Calculated properties

Within PBEsol, ZnMg4S3Se2 in Cm is found to have a mean atomic volume of 23.2 Å³ per atom.

CuAlTe2 in I-42d (-0.8% biaxial strain in the (001) plane) was studied in PBEsol, where its mean atomic volume equals 26.7 Å³ per atom.

Within HSE06, CsAg2F3 in Immm is found to have a mean atomic volume of 19.9 Å³ per atom.

Zn2Mg3Ca3 in P-62m was studied in PBEsol, where its mean atomic volume equals 26.1 Å³ per atom.

Within optPBE-vdW, Sr2CN2F2 in P-3m1 (uniaxial strain ∥ [1-100]: +1%) is found to have a mean atomic volume of 17.3 Å³ per atom.

barium aluminum tantalate in Fm-3m (uniaxial strain ∥ [001]: +1.5%) was studied in PBEsol, where its mean atomic volume equals 12.6 Å³ per atom.

GaSc5N6 in P2/m was studied in PET-OMAD-S (machine-learned potential), where its mean atomic volume equals 10.9 Å³ per atom.

Within HSE06, Sr4BrCl7 in Pm is found to have a mean atomic volume of 31.5 Å³ per atom.